formula & space group & case & functional & result \\
\hline
(100) tetragonal Hf1 Ni2 Si2 surface & No. 139 & 7.5 Å thin film & PBE & mean distance to the nearest neighbour 2.360 Å; distance between the film's outermost nuclei 6.074 Å; shortest distance between two atoms 2.234 Å \\
Si5C3 & Cm & (010) surface, 4.8 Å film & PBEsol & mean distance to the nearest neighbour 1.802 Å; distance between the film's outermost nuclei 4.503 Å; shortest distance between two atoms 1.376 Å \\
GaAl2NAs2 & Imm2 & (100) surface, 7.6 Å film & PBE & mean distance to the nearest neighbour 2.075 Å; distance between the film's outermost nuclei 6.496 Å; shortest distance between two atoms 1.806 Å \\
(100) monoclinic Cl3 I2 Na5 surface & No. 12 & 6.1 Å thin film & PBE & mean distance to the nearest neighbour 2.689 Å; distance between the film's outermost nuclei 4.345 Å; shortest distance between two atoms 2.605 Å \\
(0001) α-quartz beryllium difluoride surface & No. 152 & 10.4 Å thin film & r2SCAN & mean distance to the nearest neighbour 1.507 Å; distance between the film's outermost nuclei 9.498 Å; shortest distance between two atoms 1.401 Å \\
(010) orthorhombic Nb3 O8 Ta1 surface & No. 65 & 3.5 Å thin film & PBE & mean distance to the nearest neighbour 1.971 Å; distance between the film's outermost nuclei 2.567 Å; shortest distance between two atoms 1.943 Å \\
ScN (scandium(III) nitride) & - & slab cut parallel to the (001) plane, roughly 9 Å in thickness, outermost Sc sites occupied by In & PBE & mean distance to the nearest neighbour 2.247 Å; height between the outermost atoms 6.989 Å; distance from a replaced site to the nearest atom of the rest of the film 2.253 Å \\
(100) monoclinic Re1 Si4 V1 surface & No. 12 & 19.1 Å thin film & PBEsol & mean distance to the nearest neighbour 2.513 Å; distance between the film's outermost nuclei 17.83 Å; shortest distance between two atoms 2.489 Å \\
(11-20) rhombohedral Cd2 Hg2 Te5 Zn1 surface & No. 160 & 4.6 Å thin film & PBE & mean distance to the nearest neighbour 2.738 Å; distance between the film's outermost nuclei 2.930 Å; shortest distance between two atoms 2.602 Å \\
monoclinic BaSe2 (barium diselenide) & No. 15 & (010) surface, 12.0 Å thin film & r2SCAN & mean distance to the nearest neighbour 2.691 Å; distance between the film's outermost nuclei 10.92 Å; shortest distance between two atoms 2.397 Å \\
In & Im-3m & (111) surface, 8.8 Å film & PBE & mean distance to the nearest neighbour 3.237 Å; distance between the film's outermost nuclei 7.325 Å; shortest distance between two atoms 3.204 Å \\
(010) orthorhombic Nb1 O4 Ti1 surface & No. 65 & 13.6 Å thin film & PBE & mean distance to the nearest neighbour 1.961 Å; distance between the film's outermost nuclei 12.97 Å; shortest distance between two atoms 1.826 Å \\
NbVP2 & Imm2 & (010) surface, 4.9 Å film & PBE & mean distance to the nearest neighbour 2.391 Å; distance between the film's outermost nuclei 3.299 Å; shortest distance between two atoms 2.331 Å \\
(10-10) hexagonal Ni3 Si1 W2 surface & No. 194 & 12.3 Å thin film & PBE & mean distance to the nearest neighbour 2.433 Å; distance between the film's outermost nuclei 11.06 Å; shortest distance between two atoms 2.292 Å \\
(110) orthorhombic Al1 Ga1 Ti2 surface & No. 47 & 4.6 Å thin film & PBE & mean distance to the nearest neighbour 2.751 Å; distance between the film's outermost nuclei 2.472 Å; shortest distance between two atoms 2.693 Å \\
(111) CaF2-type cobalt disilicide surface & - & 12.4 Å thin film & PBE & mean distance to the nearest neighbour 2.309 Å; distance between the film's outermost nuclei 10.61 Å; shortest distance between two atoms 2.294 Å \\
(11-20) hexagonal C2 Si1 W1 surface & No. 186 & 6.2 Å thin film & PBEsol & mean distance to the nearest neighbour 1.887 Å; distance between the film's outermost nuclei 4.760 Å; shortest distance between two atoms 1.805 Å \\
(100) orthorhombic Ge2 Ir1 Pt1 surface & No. 31 & 3.7 Å thin film & r2SCAN & mean distance to the nearest neighbour 2.466 Å; distance between the film's outermost nuclei 2.628 Å; shortest distance between two atoms 2.466 Å \\
(010) monoclinic Si1 Te6 Ti2 surface & No. 12 & 5.4 Å thin film & PBE & mean distance to the nearest neighbour 2.645 Å; distance between the film's outermost nuclei 4.848 Å; shortest distance between two atoms 2.525 Å \\
(001) tetragonal N3 Ti2 V1 surface & No. 139 & 12.5 Å thin film & r2SCAN & mean distance to the nearest neighbour 2.038 Å; distance between the film's outermost nuclei 10.64 Å; shortest distance between two atoms 1.942 Å \\
MgCuSn & F-43m & (110) surface, 8.7 Å film & PBEsol & mean distance to the nearest neighbour 2.624 Å; distance between the film's outermost nuclei 6.637 Å; shortest distance between two atoms 2.591 Å \\
hcp Ni & P63/mmc & (10-10) surface, 12.7 Å film & PBEsol & mean distance to the nearest neighbour 2.414 Å; distance between the film's outermost nuclei 11.07 Å; shortest distance between two atoms 2.375 Å \\
Mo4 S1 Se5 Te2 & - & two-dimensional (2D) nanosheet & r2SCAN & mean distance to the nearest neighbour 2.529 Å; height between the outermost atoms 3.849 Å; lattice constant a 3.361 Å; lattice constant b 11.60 Å; mean distance from S to its 3 nearest neighbours 2.413 Å; mean distance from Se to its 3 nearest neighbours 2.536 Å \\
InGa2SbAs2 & P3m1 & (11-20) surface, 10.7 Å film & PBE & mean distance to the nearest neighbour 2.537 Å; distance between the film's outermost nuclei 9.349 Å; shortest distance between two atoms 2.451 Å \\